First-principles data

AlTa<sub>4</sub>C<sub>3</sub> MAX phase, (10-10) facet, outermost layer Ta<sub>2</sub>AlC<sub>2</sub>, subsurface Ta<sub>4</sub>C<sub>2</sub> by DFT-r2SCAN → azimuthally averaged tensile surface stress 1.5 N/m